The reaction SiHCl3(g) → SiCl3* + H* (dissociative adsorption) at two neighbouring rebonded atoms at a step's foot (bare Si and bare Si) on clean stepped Si(001)-2×1 with rebonded SB steps (4.73 nm² surface cell) was studied in r²SCAN+rVV10 (remark: a structure isn't fully relaxed; the steps were kept buckled, though a level form with spins is lower in some methods), where its difference in zero-point energy between the transition state and the adsorbed state equals -0.04 eV, its ZPE(TS) − ZPE(separated reactants) equals -0.04 eV and its zero-point vibrational contribution to the energy of reaction, with the separated reactants as the zero of energy and the product as the final state equals 0.03 eV.